Calculations on an O dopant on a N site in Zr2TiMo3N6 [P312] (1 in every 18 substituted) with DFT-r2SCAN (remark: doubtful: the cells may differ in a second way, such as a distortion that only some of them made, so their differences needn't come from the stated change) yield an energy of substitution of -2.0 eV.
With WC, we obtain for a Cd dopant on an Au site in Ca2Pd3AuSi4 [P-4m2] (1 in every 4 substituted) (remark: doubtful: it includes the strain energy of another functional's geometry) an energy of substitution of 0.9 eV.